Computed values

| Compound | Symmetry | Case | Theory | Remark | Defect formation energy [eV] |
|---|---|---|---|---|---|
| VNbCSn | P-3m1 | neutral C vacancy (next to 6 Nb), 32-atom cell, from the pure elements | r2SCAN+SOC | doubtful | 2.04 |
| Ir<sub>3</sub>RuO<sub>8</sub> | Immm | neutral O<sub>i</sub> defect, 24-atom cell, chemical potentials of the pure elements | GGA-PBEsol | - | 3.28 |
| HfTiCo2Cu2Al2 | P-4m2 | neutral Al vacancy (14-fold site), 32-atom cell, from the pure elements | GGA-PBEsol | - | 3.31 |
| Al<sub>8</sub>N<sub>7</sub>P | Cm | neutral v<sub>N</sub> defect (site 6 of 7), 32-atom cell, chemical potentials of the pure elements | GGA-PBEsol | - | 4.09 |
| Hf<sub>2</sub>N | Pnnm | neutral v<sub>N</sub> defect, 24-atom supercell, N-rich conditions | r²SCAN | doubtful | 4.01 |
| Ga<sub>2</sub>Cu<sub>5</sub>Au | I4/mmm | neutral Ga<sub>Cu</sub> defect (next to 8 Cu and 4 Ga), 32-atom cell, chemical potentials of the pure elements | GGA-PBEsol | - | -0.04 |
| HfSe<sub>3</sub> | - | neutral v<sub>Se</sub> defect (4-fold site) in a sheet, 32-atom supercell, Hf-rich conditions | SevenNet-0 (machine-learned potential) | - | 0.62 |
| MoNbO<sub>4</sub> | I-4m2 | neutral Nb<sub>Mo</sub> defect, 30-atom cell, chemical potentials of the pure elements | r2SCAN+rVV10 | - | -2.69 |
| In<sub>2</sub>Pd<sub>9</sub>La | P4/mmm | neutral v<sub>Pd</sub> defect (site 2 of 4), 24-atom cell, chemical potentials of the pure elements | HSE | doubtful: it includes the strain energy of another functional's geometry | 1.33 |
| Sn<sub>3</sub>Ge<sub>9</sub>Si<sub>2</sub> | P1 | neutral v<sub>Ge</sub> defect (site 8 of 9), 28-atom cell, chemical potentials of the pure elements | DFT-LDA | doubtful: it includes the strain energy of another functional's geometry | 1.71 |
| ZnPd<sub>5</sub>Hf | P4/mmm | neutral v<sub>Hf</sub> defect, 28-atom cell, chemical potentials of the pure elements | HSE | doubtful: it includes the strain energy of another functional's geometry | 5.76 |
| AlCoHf | P31m | neutral Hf<sub>Al</sub> defect, 27-atom cell, chemical potentials of the pure elements | r²SCAN | - | 1.15 |
| Pd<sub>5</sub>S<sub>2</sub> | P-1 | neutral v<sub>Pd</sub> defect (4-fold site), 28-atom supercell, S-rich conditions | MS-B86bl | doubtful: it includes the strain energy of another functional's geometry | 0.05 |
| LaSAt | R-3m | neutral La interstitial, 24-atom cell, from the pure elements | r2SCAN+rVV10 | doubtful: it includes the strain energy of another functional's geometry | 1.01 |
| Pd<sub>6</sub>Ge<sub>2</sub>S | P31m | neutral v<sub>Ge</sub> defect, 27-atom cell, chemical potentials of the pure elements | r2SCAN+SOC | - | 1.41 |
| AlGa<sub>3</sub>In<sub>4</sub>P<sub>8</sub> | Pm | neutral v<sub>P</sub> defect (site 4 of 8), 32-atom cell, chemical potentials of the pure elements | MACE-MPA-0+D3(BJ) (machine-learned potential) | - | 2.03 |